Calculated properties

| Formula | Space group | Method | Remark | Result |
|---|---|---|---|---|
| hexagonal Hf1 N2 V1 | P-6m2 | r²SCAN | - | average DOS within approximately ±0.2 eV of the Fermi level 0.665 states/eV per atom; average v<sub>F</sub> 3.601 10⁵ m/s |
| cubic Al1 Fe1 La2 O6 | Fm-3m | PBEsol | doubtful | mean atomic volume 10.7 Å3/atom |